First-principles data

Task: estimate the HSE06 at r2SCAN's lattice result for a defect pair of C substituting for O and Ga substituting for Al in alpha-Al2O3 (charge +3, C1 symmetry, local vibrational mode: the highest of 2) (remark: its lab check passed, but had no case like this).
Answer: harmonic wavenumber 1115 cm-1